First-principles data

## LiFe2CrRh2O8 [P43212], (100) surface
r²SCAN+U results
surface energy: 1.6 J/m²

## LiZrSe2 [P-3m1], (10-11) surface
DFT (r2SCAN) results
surface energy: 0.6 J/m²

## CaRh2O4 [#227], (100)-oriented surface
DFT (r2SCAN) results
remark: may be polar
surface energy: 1.4 J/m²

## MgSiTe3 [#148], (0001)-oriented surface
r²SCAN+rVV10 results
surface energy: 0.1 J/m²

## Cd4Sb4AsP3 [#5], (001)-oriented surface
DFT (r2SCAN) results
surface energy: 0.4 J/m²

## LiZr3Co3SnBi2 [#156], (10-13)-oriented surface, no spin
r²SCAN+rVV10 results
remark: may be polar
surface energy: 1.9 J/m²

## Ba2MgTaO6 [#225], (100)-oriented surface
DFT (r2SCAN) results
surface energy: 1.1 J/m²

## La3VO7 [#8], (021)-oriented surface
DFT (r2SCAN) results
surface energy: 0.8 J/m²

## HgGaAlGeAs4 [#82], (103)-oriented surface
DFT (r2SCAN) results
surface energy: 0.7 J/m²

## Rh3AlBi2 [P63/mcm], (11-21) surface
DFT (r2SCAN) results
surface energy: 0.8 J/m²

## Si20BC18N [#25], (010)-oriented surface
DFT (r2SCAN) results
remark: may be polar
surface energy: 2.8 J/m²

## Cs2RbBiTe3 [P213], (310) surface
r²SCAN+rVV10 results
remark: perhaps lowered by a distortion
surface energy: 0.3 J/m²

## Cs7Cu7O12(O2)2 [#63], (110)-oriented surface
r²SCAN+U results
surface energy: 0.2 J/m²

## AgCuHgGeTe4 [#82], (101)-oriented surface
r²SCAN+rVV10 results
surface energy: 0.4 J/m²

## IrSi2 [#225], (331)-oriented surface
DFT (r2SCAN) results
surface energy: 1.4 J/m²

## Nb3Mo4 [#166], (01-15)-oriented surface
DFT (r2SCAN) results
surface energy: 3.2 J/m²

## TlIn2I3 [#164], (01-11)-oriented surface
r²SCAN+rVV10 results
surface energy: 0.2 J/m²

## KMnFeO4 [P21/m], (001) surface
r²SCAN+U results
remark: may be polar
surface energy: 1.3 J/m²

## SrS2O6 [#166], (11-20)-oriented surface
DFT (r2SCAN) results
remark: perhaps lowered by a distortion
surface energy: 0.1 J/m²

## La4Ni3O10 [Cmce], (171) surface
DFT (r2SCAN) results
surface energy: 1.2 J/m²

## In3SnO6 [Ibca], (110) surface
DFT (r2SCAN) results
surface energy: 0.7 J/m²

## La4HfTiNb2O6N6 [P1], (001) surface
DFT (r2SCAN) results
surface energy: 1.5 J/m²

## Cu2Mg2Hg3CdGa2Te10 [#5], (120)-oriented surface
r²SCAN+rVV10 results
remark: may be polar
surface energy: 0.5 J/m²

## Ba6Sr3CaGe4N12 [P1], (10-1) surface
DFT (r2SCAN) results
surface energy: 0.7 J/m²